Pd3Ag2 (P4/mmm), +2% biaxial strain in the (001) plane by PBEsol → mean in-plane stress σ∥ (positive = tensile) 2.227 GPa
HfZrNi2Au (Cmmm), +2% biaxial strain in the (001) plane, other dimensions held by r2SCAN → mean in-plane stress σ∥ (positive = tensile) 6.844 GPa